At the PBEsol level, a neutral V<sub>Sb</sub> center (site 5 of 7) in In<sub>2</sub>Al<sub>6</sub>AsSb<sub>7</sub> in P3m1, No. 156 (48-atom cell) shows a calculated E<sub>gap</sub> (HOMO-LUMO) of 0.000 eV. At the vdW-DF3-opt1 level, Ti<sub>4</sub>InGeN<sub>2</sub>(11-20) in P-6m2, No. 187 (7.6 Å film) shows a N(E) within ~0.2 eV of E<sub>F</sub> of 0.597 states/eV per atom. According to HSE06, the (100) surface of LuAgTe2 in P-421m (3.4 Å film) has a CBM depth below vacuum of 3.93 eV. At the LDA level, Sc<sub>2</sub>NiAl in P4/mmm, No. 123 shows a N(E) within ~0.2 eV of E<sub>F</sub> of 0.625 states/eV per atom and a Fermi velocity averaged over the Fermi surface of 3.483 10⁵ m/s.